r²SCAN+rVV10 gives HgAl2S4 in P-42c a calculated band gap Eg of 2.37 eV.
r²SCAN+rVV10 predicts that Sr3C14O3 in P-1 has a D_calc of 3.49 g/cm^3, a formation energy with respect to competing phases of 86 meV atom⁻¹, an E_coh of 6.94 eV/atom and a density of states at the Fermi level of 0.13 per eV per atom.
r2SCAN meta-GGA gives a (101)-oriented surface of AlMnTa in Cmcm a work function φ of 4.38 eV.
r2SCAN meta-GGA predicts that WCa2TeO8 in P2 has a net magnetization of 0.00 μB/atom.
r2SCAN meta-GGA gives a (100)-oriented surface of Al3NbTi2 in Cmmm a surface energy σ of 1.84 J m⁻².
r2SCAN meta-GGA predicts that a (131)-oriented surface of Cu4ThLi in Cmmm has a surface energy σ of 1.29 J m⁻².
HSE06 hybrid DFT predicts that rock-salt MgS in Fm-3m has a calculated minimum direct band gap of 4.86 eV, a D_calc of 2.67 g/cm^3 and a formation energy with respect to competing phases of -801 meV atom⁻¹. Experiment gives MgS (Fm-3m) a density of 2.68 g/cm³ (cubic, 298 K).
r2SCAN meta-GGA predicts that SnTa2ZrC2 in P-6m2 has a calculated band gap Eg of 0.00 eV.